ωB97M(2) with measured sublimation enthalpies and rev-vdW-DF2's formation energy of the solid predicts that the heterogeneous reaction MoCl4(gas) + 3 SiH3N(CH3)2(gas) → MoSi2(solid) + SiCl4(gas) + 3 CH3NCH2(gas) + 6 H2(gas) (remark: the same calculation in ωB97M-V missed its lab check) has a ΔH_r at 298 K of -1.04 eV.
harmonic transition-state theory on rev-vdW-DF2 predicts that SiHCH2CHCH2_ad → SiCH2CHCH2_ad + H_ad on IrSi (011) (Si-terminated, axes b < a < c) (remark: this method missed its lab check on barriers) has a log10 of the forward rate coefficient in s⁻¹ at 200 °C of 8.9, a log10 of the forward rate coefficient in s⁻¹ at 300 °C of 9.7, a log10 of the forward rate coefficient in s⁻¹ at 400 °C of 10.2 and a log10(k_rev/s⁻¹) at 300 °C, per site at unit coverages of 9.3.
rev-vdW-DF2 predicts that Ti(C2H5)Br3* → TiBr3* + C2H5* on Al-terminated Al3Ti(110) (remark: this method puts whole depositions too far uphill; the program warned about an electronic state) has a surface reaction energy ΔE, each adsorbate in its own cell of 0.24 eV.
rev-vdW-DF2 predicts that an adlayer of Cp on Ni/Si-terminated NiSi(010) (axes b < a < c) (1.73 nm² cell) (remark: a forced packing, past saturation) has an eΦ at an adsorbate coverage of 5.2 per nm² of 3.69 eV and an average net Bader charge on each adsorbate at 5.2 nm^-2 of -0.66 e.
r2SCAN on r2SCAN+rVV10 geometries gives a C atom (in C12H27HfO3; bonded to O and 3 C; one of 3 alike) of the adsorbed product of the step O-H* + Hf(OtBu)4 → O-Hf(OtBu)3* + tBuOH on hydroxylated α-Al2O3(0001) termination with 15.3 μ-OH/nm² (coverage 0.73 per nm²) (remark: the product may have lower forms) an initial-state Bader charge of C (no core hole) of 0.61 e, a net Bader charge of the core-ionized carbon atom, core-hole charge included of -0.51 e, a Bader electrons gained by the adsorbate upon core-hole creation (overestimates the charge transfer) of 0.11 and a range of initial-state C 1s core-level shifts among like atoms (max − min) of 0.28 eV.
rev-vdW-DF2 gives triclinic molybdenum(V) chloride (P-1) (remark: not checked against measurements; has imaginary modes; open d shells are described poorly without a U) a ΔH_f of -1.0 eV atom⁻¹. In the lab, MoCl5 (C2/m) shows a formation enthalpy of -126 kcal/mol (298 K).
r2SCAN gives an O vacancy holding one H in amorphous In-Zn oxide (In:Zn = 5:1) (charge +1, with H bonded to Zn at 1.71 Å, In at 1.79 Å, and 2.80 Å from the nearest O) (remark: a learned potential made the glass; this method's wavenumbers just missed their lab check) a largest harmonic wavenumber of the hydrogen vibrations of 1714 cm⁻¹ and a Bader charge on H of -0.40 e.
optB88-vdW//rev-vdW-DF2 predicts that bromine transfer from adsorbed SiH3Br to the Si-terminated TiSi(210) surface (b < c < a setting) to form adsorbed SiH3 (remark: not checked against measurements) has a surface reaction energy ΔE, each adsorbate in its own cell of -0.23 eV.
r2SCAN predicts that Fe on Al's site at the antiphase boundary on (112) in NiAl (Pm-3m) (with a shift of 1/2[11-1]) (remark: this method probably overstates the magnetism) has a Bader charge on Fe at the site closest to the fault plane of -0.13 e, a shortest interatomic distance from Fe at the site adjacent to the fault plane (closest site) of 2.428 angstrom, a Bader charge on Fe in the bulk-like region far from the fault of 0.39 e, a distance between Fe and its closest neighboring atom, far from the fault of 2.473 angstrom and a relaxation volume Ω_rel in the bulk-like region distant from the fault of -0.5 Å3.
r2SCAN predicts that an O atom (bonded to 3 In and 1 Zn at 2.04 to 2.24 Å) in low-density amorphous InGaZnO4 (5.24 g/cm³) (defect-free, quenched sample 6) (remark: such values missed their lab check; a learned potential made the glass) has a nuclear quadrupole coupling constant C_Q of ¹⁷O of 2.04 MHz and an electric-field-gradient (EFG) asymmetry η of 0.84.
transition-state theory on r2SCAN+rVV10 predicts that bis(diethylamino)silane adsorbed on a full inhibitor layer of (dimethylamino)trimethylsilane (bound by SiMe3(NMe2) + H* → SiC3H9* + C2H7N; 0.7 per nm²) on methylated a-SiO2 slab modeling SiOCH, bearing 2.8 Si-CH3 groups and 1.4 OH groups per nm² (1.45 nm² cell, gas at 10 Pa) (remark: not checked against measurements; one patch of a glass that a learned potential made; the slab may have a lower form; with estimated vibrations) has a log10 of the equilibrium fractional coverage by the intact molecule at 250 °C, ignoring reactions of -8.4.
r2SCAN gives an O atom (neighbours Zn at 2.01 Å (which has 5 O), In at 2.06 Å (4 O), In at 2.10 Å (6 O); 2.47 Å from the defect) at an O vacancy holding one H (charge +1; as H on metal; the missing O was bonded to 3 In and 1 Zn; nearest metals Zn at 1.8 Å, In at 2.1 Å, In at 2.5 Å, In at 2.6 Å and Zn at 3.6 Å) in amorphous 3:1:2 indium-gallium-zinc oxide (remark: not checked against measurements; a learned potential made the glass; without the cell's charged background, about 0.2 eV higher per unit of positive charge; with the core hole its sign may differ) an initial-state contribution to the O 1s binding energy shift from the average over O atoms in the defect-free film of -0.39 eV and an initial-state oxygen 1s core-electron binding energy minus that of the same atom without the defect of 0.35 eV.
r2SCAN on HSE06 geometries predicts that a vacancy of B in BN (F-43m) (charge 0, spin 3/2, about Td symmetry, nucleus: B with 4 N at 1.56 Å, 2.97 Å from the atom with the most spin, mean of 6 alike) has a ¹¹B quadrupolar coupling constant C_Q of -0.03 MHz and an integrated spin magnetization in the atom's Voronoi volume of -0.001 electrons.
PBE0-D3(BJ)/SMD//B3LYP-D4 predicts that the aqueous cleavage of the Hf-O bond of Hf(OH)3-OAl(OH)2(H2O) (a cluster model of doped or mixed HfO2) by HF2⁻ (3 further explicit waters, etchant at 1 mol/L, a path on which the metal first binds the new group) (remark: this method missed its lab check; the metal has fewer neighbors than in many solids, so may react far more easily than its film; the metal may hold too few waters; ωB97M-V's barriers on metals are below measured ones; forms with a further bridge, which can be much lower, were left out) has a Δ‡G at 25 °C (greatest increase from the reactants or any preceding local minimum) of 49.4 kJ mol⁻¹ and a log10(k_Eyring/s⁻¹) per bond at 25 °C with 1 mol/L etchant of 4.1.
a collision-limit estimate on ωB97M-V//PBE0-D3(BJ) predicts that the gas-phase reaction TiCl3(OSiH3) → TiCl3 + OSiH3 (remark: not checked against measurements; unsure, as CCSD(T) disagrees) has a log10 of an upper bound on the high-pressure rate constant in s⁻¹ at 200 °C of -29.0, a log10 of an upper bound on the high-pressure rate constant in s⁻¹ at 300 °C of -20.6 and a log10 of an upper bound on the high-pressure rate constant in s⁻¹ at 400 °C of -14.8.
r2SCAN ΔSCF on r2SCAN+rVV10 geometries gives a C atom (bonded to 2 H, C and Ga) of intact adsorbed GaEt3 on bare (110)-oriented molybdenum surface (coverage 0.89 per nm²) (remark: not checked against measurements; at best metastable, as a reacted form is lower) a core-level C 1s binding-energy shift (relative to C bonded to 2 H, C and Ga in gaseous GaEt3, after adding the adsorbate-free surface's work function) of -1.12 eV, an initial-state part of the C 1s shift (relative to C bonded to 2 H, C and Ga in gaseous GaEt3, after adding the adsorbate-free surface's work function) of 1.55 eV and a final-state (screening) part of the C 1s shift (relative to C bonded to 2 H, C and Ga in gaseous GaEt3, after adding the adsorbate-free surface's work function) of -2.67 eV.